According to MS2, TaWMo (Amm2, orthorhombic) (remark: doubtful: it includes the strain energy of another functional's geometry) has a formation energy per atom of -0.11 eV/atom. According to PET-MAD-S 1.6 (machine-learned potential), RbI₃ (I4/mmm, tetragonal) has a formation energy per atom of -0.88 eV/atom. When RbI3 (Pnma) is measured, the formation enthalpy is -82.8 kcal/mol (298 K). According to WC, CoCdZn₄O₆ (R3, rhombohedral) has a formation energy per atom of -1.37 eV/atom. At the PBE level, Ca₂Au₃Sb₃O₈ (R32, rhombohedral) shows a formation energy per atom of -1.03 eV/atom.